| compound | symmetry | theory | bulk modulus [GPa] |
|---|---|---|---|
| orthorhombic Pd3Pb3Bi4 | Fmmm | r2SCAN+rVV10 | 72 |
| monoclinic ScHf7TiN11 | Cm | r²SCAN | 236 |
| orthorhombic Ba2Ag2ZnO2Se2 | Cmce | r²SCAN | 56 |
| monoclinic CaHg2Cd2O4(OH)Cl | C2/m | r2SCAN+rVV10 | 33 |
| Cs2LaSb4O12Cl | R-3 | r2SCAN+rVV10 | 44 |
| rhombohedral CuBe3Zn2 | R-3m | r²SCAN | 129 |
| triclinic Ca7Mn8Si17O48 | P1 | r2SCAN+U | 102 |
| monoclinic Sr2IrTaO6 | P21/c | r²SCAN | 192 |
| monoclinic KTe4 | P21/c | r²SCAN | 14 |
| orthorhombic Rb2K4Mg3Si3Te6Se6 | Cmm2 | r2SCAN+rVV10 | 24 |
| tetragonal NaTi3ReRu2AlBi | I-4m2 | r²SCAN | 81 |
| tetragonal PdPb2 | I4/mcm | r²SCAN | 74 |